Crystal; Space group; Functional; Mean Bader charge (Y) [e]; Mean Bader charge (Ru) [e]; Mean Bader charge (Pd) [e]
Y5RuPd2; Pbam; r2SCAN; 1.44; -2.78; -2.21